Calculated properties

[r²SCAN+rVV10] cation-codoped polar orthorhombic ZrO2 containing Sc (12.5% of cation sites) and W (6.25% of cation sites), fully relaxed, single Zr26Sc4W2O64 SQS: mean static dielectric constant at fixed strain = 26.1, clamped static relative permittivity along a (long axis) = 21.5, static dielectric tensor component ε_22 at constant strain = 28.3, static dielectric tensor component ε_33 at fixed strain, with 3 along the polar axis c = 28.5
[r²SCAN+rVV10] tetragonal (P42/nmc) phase of Hf0.5Zr0.5O2 with cation-site Sc on 3.12% of cation sites and anion-site H on 1.56% of anion sites, fully relaxed, single Zr16Hf15ScO63H SQS (remark: this method missed its lab check; functionals disagree widely): mean static dielectric constant at fixed strain = 57.2, ε_min^S (static, smallest principal value) = 17.9, middle principal static relative permittivity at fixed strain = 74.6, greatest principal value of the static relative permittivity tensor at zero strain change = 79.0
[DFT-PBEsol] P21/c monoclinic phase of ZrO2 with Ga dopants at 12.5% of cation sites and charge-neutralizing O vacancies at 3.12% of sites, 0% biaxial strain relative to the polar phase's (111) plane, lowest-energy orientation for this phase, one Zr28Ga4O62 SQS cell (remark: not checked against measurements): mean static dielectric constant at fixed strain = 25.5, static relative permittivity perpendicular to the film, strain fixed, long axis ~55° and twofold axis ~55° from the normal, normal in its acute angle = 22.1, average high-frequency dielectric constant ε_∞ = 5.12, ε_min^S (static, smallest principal value) = 18.0, middle principal static relative permittivity at fixed strain = 23.6, greatest principal value of the static relative permittivity tensor at zero strain change = 34.9
[r²SCAN+rVV10 with PBEsol's Born charges and ε∞] rutile TiO2 supercell (16 formula units) with 1 Sr and 2 Ta substituting for Ti atoms, stress-free P1 phase, most stable arrangement tested, ideal rutile frame with a ≤ b, single-domain state at fixed strain and 0 K (remark: this method missed its lab check; the rutile cell can't hold a distortion that may lower it; the cell is polar, so this may be a frozen ferroelectric's response; undoped rutile TiO2 comes out much too soft): average static dielectric constant = 144, static dielectric tensor component ε_aa = 120, static permittivity ε_b = 130, static k value in the c direction = 181